Simulation summary

Sr2GeNAs in P2_1/m
functional: mBEEF
hole effective mass (harmonic mean over directions): 0.545 m₀

Ga3Ir3TiHf2Ca3 in Imm2
functional: TM
hole effective mass (harmonic mean over directions): 0.726 m₀

PdRbCsH2 in Cmcm
functional: LDA
remark: doubtful
hole effective mass (harmonic mean over directions): 0.787 m₀

GaCuZnBeS4 in I-4
functional: TASK
hole effective mass (harmonic mean over directions): 0.702 m₀

In4Na4As3P in P1
functional: PBEsol
remark: doubtful: the gap is so narrow that the bands may be inverted
hole effective mass (harmonic mean over directions): 0.390 m₀

BaV2F12 in P1
functional: r²SCAN+D3(BJ)
remark: doubtful
hole effective mass (harmonic mean over directions): 7.602 m₀

SnCs2BrI3 in Immm
functional: AM05
hole effective mass (harmonic mean over directions): 0.157 m₀

Al2GaS3 in C2/m
functional: r2SCAN
hole effective mass (harmonic mean over directions): 1.783 m₀

Ga2Ca2O5 in Ima2
functional: PBEsol
remark: doubtful
hole effective mass (harmonic mean over directions): 1.020 m₀

Hf3Ba2O8 in C2/m
functional: AM05
remark: doubtful
hole effective mass (harmonic mean over directions): 2.931 m₀

CaAg2SnS4 in I-42m
functional: optB88-vdW
hole effective mass (harmonic mean over directions): 0.550 m₀

Ga2MgTe4 in C2
functional: r2SCAN
hole effective mass (harmonic mean over directions): 0.340 m₀